DFT results

[RPBE] Ni at the Σ7 (21-30)[0001] symmetric tilt grain boundary in hcp Ru, 1.64 solute atoms per nm² (remark: the same calculation in r2SCAN missed its lab check): min. E_seg, E(most stable segregation site) − E(most stable site in bulk Ru) = -0.49 eV